Computed values

compound, space group, method, result
Ni2GeTe, Pmmn, DFT-r2SCAN, absorption of a small sphere in water (400 to 700 nm) 20 μm²/μm³; absorption of a small sphere in water (700 to 1350 nm) 4.4 μm²/μm³
Ti-V-Mn compound TiV2Mn, Immm, DFT-r2SCAN, bulk modulus 191 GPa
CsPTeO5, P-1, r²SCAN shifted to the HSE06 gap, refractive index at long wavelengths 1.74; electronic permittivity 3.03; refractive index at 589 nm 1.77; birefringence at long wavelengths 0.131; birefringence at 589 nm 0.147; Abbe number 37
Ba(NH3)2(BH4)2, Pnc2, r²SCAN+rVV10, hole mass (along a) 1.6 m_e; hole mass (along b) 1.7 m_e
BaLa2CuO5, I4/mcm, DFT-r2SCAN, distance to the next valence band of its spin 0.25 eV
Sr-Cu-Al compound SrCu5Al7, Imm2, DFT-r2SCAN, resistivity times mean free path along worst axis 18.4 ×10⁻¹⁶ Ω m²
K3La3USe8, R-3m, r²SCAN+rVV10 shifted to the HSE06 gap, refractive index at long wavelengths 2.11; electronic permittivity 4.46; refractive index at 589 nm 2.20; birefringence at long wavelengths 0.157; birefringence at 589 nm 0.193; onset of direct absorption at 1 per μm 2.74 eV
LiCeYS4, Imma, r²SCAN+rVV10, energy above hull 84 meV/atom; cohesive energy 5.26 eV/atom; density 3.43 g/cm³
cesium vanadium tungsten oxide CsV2WO8, P-3m1, r²SCAN+U, magnetisation 0.053 T; spin polarisation at Fermi level 100 %
CaSn3O(PO4)3, P2_1/m, DFT-r2SCAN, computed band gap with spin-orbit coupling 0.00 eV
ScAlB3, Cmcm, DFT-r2SCAN, plasma frequency 4.72 eV; rms Fermi velocity 6.31 ×10⁵ m/s; resistivity times mean free path 15.3 ×10⁻¹⁶ Ω m²; lowest plasma frequency 2.81 eV; highest plasma frequency 5.64 eV; resistivity times mean free path along best axis 11.5 ×10⁻¹⁶ Ω m²
Y2Co2SnSiC, Cm, DFT-r2SCAN, volume 16.9 Å³ per atom